Simulation summary

formula & space group & system & theory & remark & result \\
\hline
monoclinic cobalt monogermanide & - & - & HSE06 & not checked against measurements; this method has a lower state, which isn't used & areal ballistic conductance for transport normal to the (111) plane 0.795 ×10¹⁵ S/m²; average Sharvin conductance per unit area over all plane orientations 0.613 ×10¹⁵ S/m² \\
YMg$_2$Cu$_9$ & P6$_3$/mmc & geometry optimized at the r²SCAN level & r2SCAN + SOC & - & areal ballistic conductance for transport normal to the (0001) plane 0.757 ×10¹⁵ S/m²; areal ballistic conductance for transport normal to the (10$\bar{1}$0) plane 0.421 ×10¹⁵ S/m²; areal ballistic conductance for transport normal to the (11$\bar{2}$0) plane 0.434 ×10¹⁵ S/m²; areal ballistic conductance for transport normal to the (10$\bar{1}$1) plane 0.460 ×10¹⁵ S/m² \\
ReCoB & Pnma & - & r2SCAN & not checked against measurements; the lattice has imaginary phonons at 295 K in one or more functionals & areal ballistic conductance for transport normal to the (001) plane 0.497 ×10¹⁵ S/m²; areal ballistic conductance for transport normal to the (100) plane 0.393 ×10¹⁵ S/m²; areal ballistic conductance for transport normal to the (010) plane 0.755 ×10¹⁵ S/m²; areal ballistic conductance for transport normal to the (110) plane 0.682 ×10¹⁵ S/m²; areal ballistic conductance for transport normal to the (101) plane 0.442 ×10¹⁵ S/m²; areal ballistic conductance for transport normal to the (011) plane 0.704 ×10¹⁵ S/m² \\
LuAlSi & Cmcm & - & TASK & not checked against measurements & areal ballistic conductance for transport normal to the (111) plane 0.446 ×10¹⁵ S/m²; average Sharvin conductance per unit area over all plane orientations 0.394 ×10¹⁵ S/m² \\
Nb7B4C4 & Immm & r2SCAN structure, axes a < b < c & LAK & - & areal ballistic conductance for transport normal to the (111) plane 0.430 ×10¹⁵ S/m² \\
CaNiIn4 & Cmcm & - & RPBE & not checked against measurements & areal ballistic conductance for transport normal to the (111) plane 0.492 ×10¹⁵ S/m²; average Sharvin conductance per unit area over all plane orientations 0.457 ×10¹⁵ S/m² \\
CaAg$_2$ & Imma & - & PBEsol & not checked against measurements & areal ballistic conductance for transport normal to the (111) plane 0.538 ×10¹⁵ S/m²; average Sharvin conductance per unit area over all plane orientations 0.502 ×10¹⁵ S/m² \\
LaCu$_2$Si$_2$ & I4/mmm & - & r2SCAN + SOC & not checked against measurements & areal ballistic conductance for transport normal to the (001) plane 0.508 ×10¹⁵ S/m²; areal ballistic conductance for transport normal to the (100) plane 0.481 ×10¹⁵ S/m²; areal ballistic conductance for transport normal to the (110) plane 0.454 ×10¹⁵ S/m²; areal ballistic conductance for transport normal to the (101) plane 0.490 ×10¹⁵ S/m²; areal ballistic conductance for transport normal to the (111) plane 0.465 ×10¹⁵ S/m²; average Sharvin conductance per unit area over all plane orientations 0.493 ×10¹⁵ S/m² \\